[transition-state theory on rev-vdW-DF2//r2SCAN+rVV10 (no better than guessing on published processes)] bare Mo(110) versus amorphous Si3N4 with 4.3 NH2 and 4.3 NH per nm², initial uptake of bis(ethylbenzene)molybdenum after the inhibitor (dimethylamino)trimethylsilane (100 Pa; a layer with a one-molecule gap in each cell wherever it stays), precursor at 10 Pa (remark: this method missed its lab check on sticking probabilities; first steps on ideal surfaces, not a film's selectivity; one patch of a glass that a learned potential made; the slab has a lower form; this approach missed its lab check on selectivity; uptake on Mo(110) may be too high; uptake on Si3N4 is rough): log10 of the uptake rate ratio of Mo(110) to Si₃N₄ at 150 °C = 19.3, log10 of the uptake rate ratio of Mo(110) to Si₃N₄ at 250 °C = 16.9, log10 of the uptake rate ratio of Mo(110) to Si₃N₄ at 350 °C = 15.3